DFT results

Compound  Space group  Method  Result
C₁₆H₂₈N₂O₁₀PtS₄  P1̄, no. 2  r2SCAN+rVV10  first-neighbor distance r(H–O) 0.97 angstrom; first-neighbor distance r(N–H) 1.04 angstrom; first-neighbor distance r(H–C) 1.09 angstrom; first-neighbor distance r(C–O) 1.22 angstrom; first-neighbor distance r(C–S) 1.71 angstrom; first-neighbor distance r(Pt–S) 2.29 angstrom
V₂IrPd₅ intermetallic  Amm2, no. 38  r²SCAN  mean Bader atomic volume of vanadium 9.6 Å^3; mean Bader atomic volume of iridium 17.9 Å^3; mean Bader atomic volume of palladium 15.5 Å^3
Ni₁₂CuZn₃ intermetallic  P4/mmm, no. 123  r²SCAN  mean Bader atomic volume of nickel 11.1 Å^3; mean Bader atomic volume of copper 10.5 Å^3; mean Bader atomic volume of zinc 10.4 Å^3
palladium platinum telluride (Pd₄Pt₄Te)  I4/mmm, no. 139  r²SCAN  absorption cross section per unit volume of a small sphere in water from 400 to 700 nm 14 μm²/μm³; absorption cross section per unit volume of a small sphere in water from 700 to 1350 nm 2.6 μm²/μm³